- cubic CsF (cesium fluoride) [Fm-3m], on the lattice of TlF: r²SCAN electron effective mass 0.50 electron masses
- CoNi2Ag3 [Cm], on the lattice of CoNi2Cu3: GGA-PBEsol magnetic moment 0.32 μB per atom
- tetragonal Mg-Ag compound MgAg6 [I4/mmm], +1% uniaxial strain along [100], other dimensions held: GGA-PBEsol density of states within about 0.2 eV of the Fermi level 0.283 states/eV per atom, energy relative to the unstrained cell 0.633 meV/atom, uniaxial stress, positive in tension 1.187 GPa
- Cd2ClBr3, sheet: GGA-PBE ionization energy 7.33 eV
- rhombohedral Cd5SeTe4 [R3m]: MACE-MPA-0 (machine-learned potential) lowest optical phonon at the zone centre (negative if imaginary) 19.74 cm⁻¹
- monoclinic Sn5Ge3O8 [Cm], at 1 GPa: rev-vdW-DF2 hole mass (harmonic mean over directions) 1.039 m_e
- monoclinic InGa2AlSe6 (indium gallium aluminum selenide) [Cm]: GGA-PBEsol (remark: doubtful) hole mass (harmonic mean over directions) 0.669 m_e
- rhombohedral Hf2TiMoN4 (hafnium titanium molybdenum nitride) [R3m]: GGA-PBE volume 10.8 Å³ per atom
- rhombohedral ZnZrO3 (zinc zirconium oxide) [R3c]: SevenNet-0 (machine-learned potential) lowest optical phonon at the zone centre (negative if imaginary) 80.18 cm⁻¹
- WMoCo6 [P-6m2]: GGA-PBEsol magnetic moment 0.18 μB per atom
- monoclinic Bi2Sb4Se2Te7 [C2/m]: LDA volume 30.8 Å³ per atom
- tetragonal Sr2ZrSnO6 (strontium zirconium tin oxide) [I4/m]: SevenNet-l3i5 (machine-learned potential) volume 14.1 Å³ per atom
- MgCd2Zn3O6 [Cm], +3.6% biaxial strain in the (100) plane: r²SCAN volume 13.6 Å³ per atom
- orthorhombic Si8CGe7 [Amm2], +1% uniaxial strain along [100]: r²SCAN volume 19.8 Å³ per atom
- hexagonal GaB5N3As3 [P-6m2], on the lattice of GaB5N3P3: rev-vdW-DF2 calculated band gap 0.24 eV
- trigonal ThSn2O6 (thorium tin oxide) [P-31m]: GGA-PBEsol static dielectric constant 15.1
- RbAu [Pm-3m], -4.5% biaxial strain in the (001) plane, other dimensions held: GGA-PBEsol calculated band gap 0.00 eV
- orthorhombic Ca2TiSnO6 (calcium titanium tin oxide) [Pmm2]: MACE-MPA-0 (machine-learned potential) (remark: doubtful: the cell is unstable against strain in DFT) shear modulus (Hill average) 35.03 GPa, Young's modulus (Hill average) 94.29 GPa, Poisson's ratio (Hill average) 0.346, longitudinal speed of sound in a polycrystal 5.846 km/s, transverse speed of sound in a polycrystal 2.837 km/s, elastic Debye temperature 402.9 K
- cubic BiCl3 (bismuth chloride) [Pm-3m], +1% biaxial strain in the (001) plane: GGA-PBEsol (remark: without LO-TO splitting) highest zone-center phonon 83 cm⁻¹
- trigonal La5ScO9 (lanthanum scandium oxide) [P3m1]: r2SCAN+rVV10 (remark: doubtful: it includes the strain energy of another functional's geometry) formation energy -3.75 eV per atom
- orthorhombic Ni2GaSb (nickel gallium antimonide) [Pmn21]: MACE-MPA-0 (machine-learned potential) volume 15.5 Å³ per atom
- trigonal LiGaS2 (lithium gallium sulfide) [P-3m1], +3% biaxial strain in the (0001) plane, other dimensions held: HSE06 calculated smallest direct gap 2.928 eV; vs experiment: unstrained LiGaS2 (Pna21): band gap 4.15 eV
- trigonal Ca3HfTi2O9 (calcium hafnium titanium oxide) [P-3m1], on the lattice of Sr3HfTi2O9: mBJ calculated smallest direct gap 3.443 eV
- hexagonal TiTaN2 (titanium tantalum nitride) [P-6m2]: LDA volume 9.7 Å³ per atom